{"compound": "Ca2PdNbO6", "space_group": "P21/m", "method": "r2SCAN", "volume [Å³/atom]": 12.1}
{"compound": "TiCuGeSi", "space_group": "P4/nmm", "method": "r2SCAN", "volume [Å³/atom]": 14.3}
{"compound": "orthorhombic HfTiRh2", "space_group": "Cmcm", "method": "r2SCAN", "volume [Å³/atom]": 16.1}
{"compound": "orthorhombic Ho(SO4)F", "space_group": "Pnma", "method": "r2SCAN", "volume [Å³/atom]": 12.9}
{"compound": "LaCu3", "space_group": "R-3m", "method": "r2SCAN", "volume [Å³/atom]": 18.6}
{"compound": "monoclinic Rb4Be3O5", "space_group": "C2/c", "method": "r2SCAN", "volume [Å³/atom]": 16.4}
{"compound": "rhombohedral KNa2SbI6", "space_group": "R3", "method": "r2SCAN+rVV10", "volume [Å³/atom]": 40.3}
{"compound": "rhombohedral Y3Pt2", "space_group": "R-3", "method": "r2SCAN", "volume [Å³/atom]": 24.3}